tetragonal Pt5Co (space group P4/mmm, No. 123) was studied in DFT-HSE06, where its N(E) within ~0.2 eV of EF equals 0.537 states/eV per atom, its spin polarization ratio near the Fermi energy equals -39.66 % and its maximum spin magnetic moment on a single atom equals 2.435 Bohr magnetons.
Within rVV10, trigonal Nb2Ta2S7Se (space group P3m1, No. 156) is found to have a B0 of 46 GPa.
Within HSE06+D3(BJ), rhombohedral Te2Se (space group R3m, No. 160) (at a pressure of 0.5 GPa) is found to have a calculated energy gap of 0.66 eV.
trigonal Sn2HfS3Se3 (space group P3m1, No. 156) was studied in optB88-vdW (remark: without LO-TO splitting), where its highest optical phonon frequency at Γ equals 314 cm⁻¹.
monoclinic RhCoTa (space group C2/m, No. 12) (-1% (001) biaxial strain) was studied in DFT-r2SCAN, where its largest Rh–ligand distance in the first coordination shell equals 2.766 Å and its out-of-plane strain ε⊥ for the (001) orientation equals 0.897 %.
tetragonal In2CuAsSe2 (space group I-4m2, No. 119) (-3% (001) biaxial strain) was studied in MACE-MPA-0 (machine-learned potential), where its atomic volume equals 26.3 Å3/atom.
Within DFT-r2SCAN, Ir3Co2 (space group I4/mmm) (remark: doubtful) is found to have a maximum zone-centre phonon frequency ω_max of the modelled cell of 255.1 cm⁻¹.
Within DFT-PBEsol, Ge3Se5O (space group P1) is found to have a B0 of 25 GPa.